Within r2SCAN on r2SCAN+rVV10 geometries, a C atom (in C2H6N; bonded to 3 H and N; one of 2 alike) of the adsorbed product of the step SiMe3(NMe2) → SiMe3* + NMe2* on bare (111)-oriented gold surface (surface concentration Γ = 0.86 nm⁻²) (remark: the real surface's full reconstruction is left out; the product may have lower forms) is found to have a Bader charge of C (ground state) of 0.37 e, a Bader charge of C (with the core hole, counting its charge) of -0.75 e and an adsorbate's gain of Bader electrons with the core hole (which overstates the charge transfer) of 0.55.
Within rev-vdW-DF2, hydrogen transfer from NH2* to the Sc/Si-terminated ScSi(010) surface (c < a < b axis convention) to give NH* and H* is found to have a N-H distance in the transition state (breaking bond) of 1.66 Å, a magnitude of the transition state's imaginary frequency (rigid slab) of 1175 cm-1, a net Bader charge on the adsorbate in the transition state of -1.32 e and a zero-point correction to the forward barrier of -0.23 eV.
Within LAK with a full core hole on r2SCAN geometries, an O atom (neighbours In at 2.01 Å (which has 5 O), In at 2.08 Å (6 O); 3.85 Å from the defect) at an O vacancy (charge +2; the missing O was bonded to 2 In and 1 Ga; nearest metals Ga at 1.3 Å, In at 2.4 Å, In at 2.5 Å, Zn at 2.9 Å and In at 3.3 Å) in amorphous InGaZnO_x (In/Ga/Zn molar ratio 10/1/1) (broadening = 1 eV, energy calibrated to expt. ZnO peak) (remark: not checked against measurements; a learned potential made the glass; includes a lasting rearrangement of the glass) is found to have a peak cross-section of the O K-edge absorption (1st of 5 peaks) of 1.01 Mb, a peak cross-section of the O K-edge absorption (2nd of 5 peaks) of 0.67 Mb, a peak cross-section of the O K-edge absorption (3rd of 5 peaks) of 0.46 Mb, a peak cross-section of the O K-edge absorption (4th of 5 peaks) of 0.40 Mb and a peak cross-section of the O K-edge absorption (5th of 5 peaks) of 0.55 Mb.
Cl-covered Ru(10-10) at a coverage of 1.1 Cl atoms/nm², starting from the clean surface (surface area of 0.92 nm² per cell) was studied in r2SCAN+rVV10 (remark: its electronic state is in doubt; r2SCAN+rVV10's magnetism here may be an artefact), where its mean Bader charge before the modification (surface Ru bonded to 1 Cl of the added atoms) equals -0.04 e, its mean Bader charge after the modification (surface Ru bonded to 1 Cl of the added atoms) equals 0.13 e, its mean length of the intact back bonds to Ru before the modification (surface Ru bonded to 1 Cl of the added atoms) equals 2.627 Å and its mean length of the intact back bonds to Ru after the modification (surface Ru bonded to 1 Cl of the added atoms) equals 2.647 Å.
Within B3LYP-D4/C-PCM, the intermediate in the aqueous oxidation of the Si-Si bond of SiF-Si across the dimer of a nine-atom cage cut from Si(100) and capped with H (a cluster model of silicon) by HO2⁻ (3 further explicit waters, etchant at 1 mol/L, multistep oxidation; at this point: adduct) is found to have a Si-Si distance (bond to the leaving group) of 2.535 Å, a Si-O distance (new bond) of 1.763 Å and an angle between the new bond and the bond to the leaving group of 80 degrees.
A vacancy of O in cubic Sc2O3 (Ia-3) (net spin 0 μB at charge +2 and 1 μB at charge +1) was studied in HISS (remark: this method missed its lab check), where its transition level above valence band (+2/+1) equals 4.01 eV and its transition level below conduction band (+2/+1) equals 2.64 eV.
A defect pair of a Be-for-Ga substitution and a H interstitial defect in beta-gallia (C2/m, no. 12) (charge +1, spin 1/2, on the Ga site with 4 O at a mean 1.84 Å, about C1 symmetry, nucleus: Ga with 6 O at 1.91 to 2.11 Å, 2.11 Å from the atom with the most spin) was studied in HSE06, where its quadrupole coupling eQVzz/h of ⁶⁹Ga equals 15.8 MHz, its field-gradient asymmetry η equals 0.87, its net spin on the atom (in its Voronoi cell) equals -0.006 electrons, its net s spin on the atom (in its PAW sphere) equals -0.002 electrons, its net p spin on the atom (in its PAW sphere) equals -0.004 electrons and its net d spin on the atom (in its PAW sphere) equals -0.001 electrons.
dissociation of adsorbed SiHCl3 into SiHCl2* and Cl* on Si-terminated MoSi2(112) (tetragonal phase) bearing 8.1 CO per nm² (in-plane cell area 1.24 nm²) was studied in harmonic transition-state theory on RPBE//rev-vdW-DF2 (remark: the surface itself rearranges; the layer rearranges into a lower form than its reference; an adsorbed state may be short-lived; the layer has a lower arrangement that the search missed; the barrier may be too high, as the path starts above the reactants' lowest state; counts from the reactant's rearranged layer; the top may be too high, as its layer is in a higher form than the reactant's; may include a further rebuilding of the surface; a lower path, on which other bonds change too, may exist; may be too fast, as any rise to the separated fragments isn't counted; the reactant is unbound in this method, so this means little), where its log10 of the forward rate constant in s⁻¹ (200 °C) equals -1.6, its log10 of the forward rate constant in s⁻¹ (300 °C) equals 0.7 and its log10 of the forward rate constant in s⁻¹ (400 °C) equals 2.4.
interstitial-type O defect near the boundary of non-crystalline HfO2 on non-crystalline InGaZn4O7 (0.5 Å inside a-InGaZn4O7 from interface 1, coordinated by 2 O (q = +2) or by 2 Hf and 1 Zn (q = -2)) was studied in HSE06 (remark: one site in one model; a metastable level; the defect moves or rebonds away from this site; this method missed its lab check; includes rebonding), where its mass-weighted displacement ΔQ between the charge states (0/-1) equals 6.6 amu^½ Å.
Within r²SCAN, the 18 non-hydroxyl O atoms (those within 4 Å of the defect) at an O vacancy holding two H (charge +2; as one H on metal and a hydroxyl; the missing O was bonded to 2 In and 1 Zn; nearest metals Zn at 1.9 Å, In at 2.3 Å, In at 2.5 Å, Zn at 2.7 Å and In at 3.4 Å) in amorphous In-Zn-O with In:Zn = 5:1 (remark: not checked against measurements; a learned potential made the glass; without the cell's charged background, about 0.2 eV higher per unit of positive charge) is found to have a mean initial-state O 1s binding-energy shift (relative to the same atoms without the defect) of 0.07 eV.
a Si vacancy near the interface of nitrided SiO2 on the polar faces of 4H-SiC (3.8 Å into the 4H-SiC from interface 2, the C face, (000-1), of 4H-SiC against nitrided SiO2, at a site bonded to 4 C) was studied in r²SCAN (remark: one site in one model; the defect moves or rebonds away from this site; the same calculation in HSE06 missed its lab check), where its effective correlation energy U (charge -1) equals 0.90 eV.
Within r2SCAN+rVV10, the band of the bend of OH bonded to Hf (one mode per cell) at the reacting site before the step O-H* + TiCl4 → O-TiCl3* + HCl on HfO2(-111) (monoclinic, hydroxylated, terminal OH 2.3/nm², bridging OH 2.3/nm²) (in-plane cell area of 1.3 nm²) (remark: such values missed their lab check in r2SCAN+rVV10) is found to have a harmonic wavenumber of 693 cm-1.
N on O's site next to Sc on Mg's site in MgO (Fm-3m) (in its lowest form at each charge) was studied in HSE06 (remark: not checked against measurements), where its relaxation volume (charge 0) equals 6.8 Å³, its slope of the formation energy with tensile biaxial strain in the (001) plane (charge 0, minimum over orientations) equals -99 meV/%, its slope of the formation energy with tensile biaxial strain in the (001) plane (charge 0, maximum over orientations) equals -90 meV/%, its slope of the formation energy with tensile strain under uniaxial stress along [110] (charge 0, minimum over orientations) equals -47 meV/% and its slope of the formation energy with tensile strain under uniaxial stress along [110] (charge 0, maximum over orientations) equals -43 meV/%.
Within HSE06, a Cd-for-Si substitution in β-trisilicon tetranitride (charge -1, spin 1/2, about Cs symmetry, nucleus: N with 3 Si at 1.74 to 1.77 Å, 2.87 Å from the atom with the most spin, mean of 2 alike) is found to have an isotropic ¹⁴N hyperfine coupling a of 4.43 MHz, an axial ¹⁴N hyperfine coupling b (A∥ = a + 2b) of 3.75 MHz, a quadrupole coupling eQVzz/h of ¹⁴N of -1.70 MHz, a field-gradient asymmetry η of 0.06, a net spin on the atom (in its Voronoi cell) of 0.063 electrons and a net s spin on the atom (in its PAW sphere) of 0.002 electrons.
An F atom (in F6Mo; bonded to Mo, and to Si of the surface) of reacted MoF6 (split into F5Mo (on Ge) and F (on Si)) on Si0.5Ge0.5(100), with OH on each dimer's Si and H on its Ge, on alternate sides of the row (coverage 0.82 per nm²) was studied in PBEsol ΔSCF on r2SCAN+rVV10 geometries (remark: its lab check passed, but had no case like this; one random arrangement of the alloy; other products may be lower), where its core-level F 1s binding energy (from the vacuum level of the adsorbate-free surface, calibrated to one measured line) equals 690.40 eV.
An O atom (bonded to 1 In and 3 Zn; 3.51 Å from the defect) at interstitial H (charge -1; as a hydroxyl; nearest metals Zn at 2.5 Å, Zn at 2.6 Å, Zn at 2.6 Å, Zn at 2.7 Å and In at 2.7 Å) in amorphous In-Zn-O with In:Zn = 1:5 was studied in LAK on r2SCAN geometries (remark: such values missed their lab check; a learned potential made the glass; it may ionize in a larger cell; metals trap two of the electrons, and in HSE06 such forms are almost never as stable as charge +1; includes a lasting rearrangement of the glass), where its quadrupole coupling C_Q of ¹⁷O equals 1.73 MHz.
RhCl(PF3)2 adsorbed on Rh(211) precovered with 7.3 CO per nm² (1.78 nm² cell) was studied in RPBE//rev-vdW-DF2 (remark: the same calculation in rev-vdW-DF2 missed its lab check on clean surfaces; it may split as it lands; a bond is so stretched that an adsorbate may be little more than its pieces; an adsorbed state may be short-lived), where its change in adsorption energy from the clean surface (positive if weaker) equals 1.98 eV.
Within r2SCAN+rVV10, the band of the bend of OH bonded to Hf and Si (one mode per cell) at the reacting site after the step O-H* + Hf(OEt)4 → O-Hf(OEt)3* + EtOH on (101) surface of α-cristobalite SiO2 with 4.9 Q³ silanols/nm² (in-plane cell area of 1.6 nm²) (remark: not checked against measurements; the product may have lower forms) is found to have an infrared intensity (per cell, field normal to the surface) of 45 km/mol.
Vacancy-mediated migration of Sn in trigonal Al3Ni2 (P-3m1, no. 164) (on the Al sublattice, in a pair with one Al vacancy) was studied in r²SCAN (remark: in the lowest pair an atom of Ni has filled the Al vacancy and left its own site empty), where its Bader charge of Sn (in the lowest state) equals -0.08 e, its magnetic moment of Sn (in the lowest state) equals 0 μB, its relaxation volume (in the lowest state) equals -2.4 Å³, its shortest Sn-Ni distance (in the lowest state) equals 2.56 Å and its shortest Sn-Al distance (in the lowest state) equals 2.82 Å.
acidic H3O⁺-promoted hydrolysis of GeH(OH)2-GeH3 in water breaking the Ge-Ge bond (cluster model of Ge) (direct mechanism with no adduct intermediate, 3 additional explicit waters, etchant concentration 1 mol/L) was studied in LC-ωPBE-D3(BJ)/SMD//B3LYP-D4 (remark: this method missed its lab check; in ωB97M-V/SMD it lies below a neighboring minimum, so is no barrier from that side; probably too high, as the hydronium must stay beside the bond), where its Gibbs energy of the second transition state relative to the separated reactants (2 H transfers, 25 °C) equals 186.3 kJ/mol.
Within PBE0-D3(BJ)//ωB97X-D3(BJ), the reactant complex of the gas-phase protolysis Cu(P(CH3)3)Cp + HCOOH → Cu(P(CH3)3)(HCOO) + CpH (2S+1 = 1) (remark: not checked against measurements) is found to have an enthalpy at 298 K relative to the separated reactants of -34.9 kJ/mol.
Substitutional O on the C site at a pure-edge threading dislocation (b = a) in hexagonal carborundum (P63mc, no. 186) (4H crystal, dislocation running along [0001], b = 1/3⟨11-20⟩, plane of glide (1-100), energetically preferred core of those found, line coverage of one defect per 10.1 Å) was studied in HSE06 on r2SCAN geometries (remark: the same calculation in r2SCAN missed its lab check in Si; may not be converged with the cell's size; a better reconstructed core would probably bind less), where its binding energy to the dislocation (positive if they attract, Fermi level at mid-gap, charge 0 at the core and +2 in the bulk) equals 4.58 eV, its binding energy to the dislocation (positive if they attract, charge +2) equals 3.21 eV, its binding energy to the dislocation (positive if they attract, charge +1) equals 4.69 eV and its binding energy to the dislocation (positive if they attract, charge 0) equals 5.88 eV.
Within PBEsol, antipolar orthorhombic (Pbca) Hf0.5Zr0.5O2 with Se on 6.25% of the anion sites (stress-free, Hf16Zr16O60Se4 SQS supercell, one configuration) (remark: not checked against measurements; the antipolar phase is strongly distorted) is found to have a shortest edge of the pseudocubic cell of 5.108 Å, a middle edge of the pseudocubic cell of 5.123 Å and a longest edge of the pseudocubic cell of 5.304 Å.
Within LAK on r2SCAN geometries, an O atom (bonded to 1 In and 2 Ga; to 3 In and 1 Ga without the defect; 2.57 Å from the defect) at interstitial H (charge -1; as H on metal; nearest metals In at 1.8 Å, Ga at 1.9 Å, In at 2.5 Å, Zn at 2.6 Å and In at 3.2 Å) in amorphous InGaZnO_x (In/Ga/Zn molar ratio 2/3/1) (remark: such values missed their lab check; a learned potential made the glass; usually not the lowest form at this charge) is found to have a quadrupole coupling C_Q of ¹⁷O of -3.75 MHz.
Interstitial O at the perfect screw dislocation in GaAs (F-43m) (Burgers vector 1/2⟨110⟩, line along ⟨110⟩, core structure: glide set, reconstructed with a double period, one defect per 16.0 Å of line) was studied in HSE06 on r2SCAN geometries (remark: the same calculation in r2SCAN missed its lab check in Si), where its binding energy to the dislocation (positive if they attract, Fermi level 0.17 eV above the valence band) equals 2.21 eV and its binding energy to the dislocation (positive if they attract, Fermi level 1.16 eV above the valence band) equals 2.21 eV.
A defect pair of a F-for-O substitution and a La-for-Al substitution in corundum (aluminium oxide) (charge -1, atom: Al with 1 F at 1.81 Å and 5 O at 1.86 to 2.04 Å, 1.8 Å from the defect) was studied in HSE06 ΔSCF on r2SCAN geometries (remark: such values missed their lab check, which had only other elements), where its core-level Al 2p binding-energy shift (relative to the perfect crystal) equals -0.70 eV.
The 24 Ga atoms in amorphous Ga-Zn-O with Ga:Zn = 1:2 (sample 3, generated by quenching, no defect introduced) was studied in r2SCAN with semicore states (remark: such values missed their lab check; a learned potential made the glass), where its mean size of the quadrupole coupling C_Q of ⁷¹Ga (over all) equals 15.4 MHz and its mean size of the quadrupole coupling C_Q of ⁷¹Ga (over the 23 bonded to 4 O) equals 15.8 MHz.
Within r2SCAN+rVV10, the ligand transfer F* + AlCl(CH3)2 → Cl* + AlF(CH3)2, which hands Cl to a top La atom (originally bonded to 9 F; already with 2 Cl in place of as many F) on LaF3(0001) (1.33 nm² cell) (remark: not checked against measurements) is found to have an energy of the most strongly bound state found (relative to the separated reactants) of -2.45 eV and a reaction energy (from the most strongly bound state found to the separated products) of 2.12 eV.
A surface Ta atom (bonded to H and 10 Ta, and to C of the adsorbate; 0.1 Å above the adsorbate-free surface's top heavy atom; one of 5 alike) beside reacted AlMe3 (split into C2H5Al (on Ta), H (on Ta) and CH3 (on Ta)) on bare (110)-oriented tantalum surface (surface concentration Γ = 0.81 nm⁻²) was studied in r2SCAN on r2SCAN+rVV10 geometries (remark: other products may be lower), where its Bader charge of Ta (ground state) equals 0.12 e, its Bader charge of Ta (with the core hole, counting its charge) equals -0.58 e and its range of the initial-state Ta 4f7/2 shifts over the like atoms (highest less lowest) equals 0.33 eV.
Within optB88-vdW on rev-vdW-DF2 geometries, an ordered monolayer of the thiol C4H10S (R-SH → RS* + ½ H2, R = butyl) on bare (0001)-oriented rhenium surface (1-molecule cell, 3.81 molecules/nm²) (remark: not checked against measurements) is found to have a reaction energy per molecule (from the uncoated surface and the gas, negative if favourable) of -2.26 eV.
Within HSE06 on r2SCAN+rVV10 geometries, rock salt GaN with Be on 12.5% of the cation sites and Ti on 12.5% of the cation sites (stress-free, one quasi-random Ga36Be6Ti6N48 cell) (remark: the same calculation in r2SCAN+rVV10 missed its lab check) is found to have an energy relative to the wurtzite phase of 720.5 meV per formula unit.
WZ ZnO(0001) between (0001)-oriented cobalt plates with no voltage across them (8 cation monolayers, hcp Co strained to match the film in-plane, atomically abrupt single-domain model) was studied in r2SCAN+rVV10 (remark: not checked against measurements; an electrode reconstructed; carriers spilled into the film in r2SCAN+rVV10, so barriers and fields reflect a pinned band edge, not the interface), where its out-of-plane polarization in the film's middle as a share of the bulk's equals 103 %.